Calculated properties

When MgBeZn4Se2Te4 (Cm) is calculated with AM05, the hole mass (harmonic mean over directions) is 0.283 m_e and the energy of mixing from BeZn2SeTe2 and MgZn2SeTe2 in the Imm2 structure is 3.527 meV/atom.
We ran MS1 on Hf₃As₄ (I-43d, no. 220) and found that its theoretical band gap is 0.00 eV.
When AuV (P4/nmm, no. 129) (external pressure of 4 GPa) is calculated with GGA-PBEsol, the density of states within about 0.2 eV of the Fermi level is 1.162 states/eV per atom, the mean Fermi velocity is 2.373 10⁵ m/s, the spin polarisation near the Fermi level is 9.99 % and the largest spin moment on one atom is 0.321 μB.
When SnHfSi₂CGe₃ (Cm, no. 8) is calculated with r²SCAN, the formation energy is 0.22 eV/atom.
When Mg7S2Se3Te2 (R3m) is calculated with PET-OMAD-S (machine-learned potential), the volume is 26.9 Å³/atom.
We ran GGA-PBEsol on SnMnAg₂Se₄ (I-42m, no. 121) and found that its formation energy is -0.21 eV/atom.
When 3R-Ta₂CS₂ is calculated with rVV10, the lowest optical phonon at the zone centre (negative if imaginary) is 106.6 cm⁻¹.
We ran HSE on Zn₂CdMgTe₃S (Cm, no. 8) (remark: doubtful: it includes the strain energy of another functional's geometry) and found that its energy of mixing from MgCdZn2S4 and MgCdZn2Te4 in the Cm structure is 42.74 meV/atom.